Zr replacing Ta (ZrTa) (site 3 of 3) in Mo4NbTa3 (P4/mmm) (on 1 of 12 sublattice sites) was studied in DFT (r2SCAN), where its ΔE_sub equals 0.71 eV.